| Formula | Symmetry | Theory | Formation energy from the elements [eV per atom] | measured |
|---|---|---|---|---|
| Mg4NiBi2 | I4/mcm, tetragonal | DFT (r2SCAN) | -0.15 | - |
| Fr2Rh3Se4 | Fmmm | r2SCAN+rVV10 | -0.72 | - |
| Sr2MnNpO6 | P21/c, monoclinic | r2SCAN+U | -3.03 | - |
| magnesium selenate | I-4, tetragonal | DFT (r2SCAN) | -1.49 | MgSeO4 (phase not stated): formation enthalpy -968.51 kJ/mol, or -1.673 eV/atom (298 K) |
| Fr3Hg2F7 | I4/mmm | DFT (r2SCAN) | -2.28 | - |
| Mg4Au2In5 | P2/m, monoclinic | DFT (r2SCAN) | -0.29 | - |
| Mg3ZnAl | C2/m, monoclinic | DFT (r2SCAN) | 0.02 | - |
| AgBiFe2O6(O2) | P1, triclinic | r2SCAN+U | -0.89 | - |
| Dy2Rh3Si5 | C2/c, monoclinic | DFT (r2SCAN) | -1.04 | - |
| Rb3Sr3IrO8 | R-3m, rhombohedral | DFT (r2SCAN) | -1.90 | - |
| CsTlTiBr6 | P312 | r2SCAN+rVV10 | -1.38 | - |
| CrMn2AlB4 | Pmmm | DFT (r2SCAN) | -0.40 | - |